First-principles data

## FeSi (iron monosilicide) (P6/mmm)
PET-OMat-S (machine-learned potential) results
total energy with respect to the P213 structure: 204.7 meV atom⁻¹

## beta-quartz silicon dioxide
MACE-MPA-0 (machine-learned potential) results
total energy with respect to the P213 structure: 8.90 meV atom⁻¹

## CoSi (Fm-3m)
GFN1-xTB (tight binding) results
total energy with respect to the P213 structure: 138.3 meV atom⁻¹

## B2 NiSi (Pm-3m)
r²SCAN results
remark: doubtful: it includes the strain energy of another functional's geometry
total energy with respect to the P213 structure: 128.8 meV atom⁻¹

## RuSi (ruthenium monosilicide) (P6$_3$/mmc)
PET-OMAD-S (machine-learned potential) results
total energy with respect to the P213 structure: 288.6 meV atom⁻¹